HSE06+D3(BJ) predicts that a freestanding sheet of SbSeCl (P3m1) (1 monolayer) has a calculated band-gap energy of 1.96 eV.
DD-RSH-CAM predicts that Cu2Sr5O8 (I4/mmm) has a calculated widest gap in the density of states around EF of 3.697 eV and a calculated occupied-unoccupied gap of 3.697 eV.
HSE06 gives Pb substituting for Ga (14-fold site) in YRuGa3 (Pm-3m) (1 in 18) an energy of substitution of 0.02 eV.
GAM gives Pd(Pt) in Ag2PtSr5 (P-1) (sublattice concentration 1/4) a density of states within about 0.4 eV of the Fermi energy of 0.660 states/eV per atom.
r2SCAN predicts that Nb(Ta) (site 1 of 2) in MoWTa2C4 (P3m1) (sublattice concentration 1/8) has a density of states within about 0.4 eV of the Fermi energy of 0.466 states/eV per atom.
HSE06 predicts that the (11-20) SnCuSb surface (P3m1) (8.1-Å-thick slab) (remark: doubtful: it includes the strain energy of another functional's geometry) has a γ_surf of 0.60 J/m².
rSCAN gives NiAl (P3m1) a density of states within about 0.4 eV of the Fermi energy of 0.623 states/eV per atom.
r2SCAN predicts that a neutral O vacancy in LaCu2O4 (I41/a) (28-atom cell) has a density of states within about 0.4 eV of the Fermi energy of 0.228 states/eV per atom, a spin polarisation in the vicinity of the Fermi level of 44.20 %, a cell spin magnetic moment of 4 Bohr magnetons and a highest spin moment of any atom of 0.508 Bohr magnetons.
r2SCAN gives N(i)^{×} in Be2BaN2 (I4/mcm) (30 atoms per supercell) a cell spin magnetic moment of 1 Bohr magnetons and a highest spin moment of any atom of 0.302 Bohr magnetons.
HSE06 predicts that the (100) Rh2YB2C surface (I4/mmm) (5.6-Å-thick slab) has a density of states within about 0.2 eV of the Fermi energy of 0.239 states/eV per atom.
HSE06 gives Al(i)^{×} in Al3Ni2Ta (P4/mmm) (relative to the pure elements, supercell of 24 atoms) (remark: doubtful: it includes the strain energy of another functional's geometry) an E_f of 5.39 eV.
MS1 predicts that V(Ta)^{×} in MnTa2Se4 (P-1) (28 atoms per supercell) has a density of states within about 0.4 eV of the Fermi energy of 0.374 states/eV per atom, a cell spin magnetic moment of 0.072 Bohr magnetons and a highest spin moment of any atom of 4.146 Bohr magnetons.
r2SCAN+rVV10 predicts that the (110) GaNi2Mg surface (P4/mmm) (6.2-Å-thick slab) has an electron work function of 4.54 eV.
PBEsol predicts that NiFe4 (R-3m) (remark: doubtful) has a bulk modulus B of 210 GPa. When Fe0.8Ni0.2 (alloy, ε (hcp), P63/mmc) is measured, the bulk modulus is 171.8 GPa (high-pressure phase, extrapolated to zero pressure, diamond-anvil XRD).
optPBE-vdW gives Ga4InPN3Sb (Cm) (remark: doubtful) a density of states within about 0.4 eV of the Fermi energy of 0.115 states/eV per atom.
PBEsol gives MoGaO4F (P4/nmm) a C13 of 56.50 GPa, a C33 of 134.3 GPa, a C44 of 35.69 GPa, a polycrystalline Poisson's ratio ν (Hill average) of 0.300, a longitudinal sound speed in the polycrystalline material of 6.061 km s⁻¹ and a S-wave velocity of the polycrystalline material of 3.239 km s⁻¹.
rVV10 gives MoNbSe4 (C2/m) an E_f of -0.69 eV per atom.
HSE06 gives V(Bi)^{×} (site 3 of 3) in Bi4Pd3CaBa2 (P-4m2) (relative to the pure elements, supercell of 30 atoms) (remark: doubtful: it includes the strain energy of another functional's geometry) an E_f of 1.55 eV.
r2SCAN+D3(BJ)-ATM predicts that a freestanding sheet of HfP2O6F2 (P-3m1) (3-layer stack) has an ionization potential (IP) of 8.31 eV.
evGW@r2SCAN predicts that AuKBr6 (P-1) has a calculated widest gap in the density of states around EF of 3.902 eV and a calculated occupied-unoccupied gap of 3.902 eV.
r2SCAN+D3(BJ) predicts that Au6Ba2SiGe (P4mm) has a density of states within about 0.4 eV of the Fermi energy of 0.399 states/eV per atom.
r2SCAN predicts that the (101) surface of Y5PdIn4 (P4/mmm) (10.3 Å film) has an electron work function of 3.57 eV.
optB88-vdW gives Ga(Cu) in Cu3SrO4 (Pm-3n) (sublattice concentration 1/12) a density of states within about 0.4 eV of the Fermi energy of 0.390 states/eV per atom.
HSE06 predicts that a neutral Y vacancy (next to 2 Ge, 1 S and 3 Se) in Y6Ge2Se3S (P-1) (36-atom cell, from the pure elements) (remark: doubtful: it includes the strain energy of another functional's geometry) has an E_f of 3.13 eV.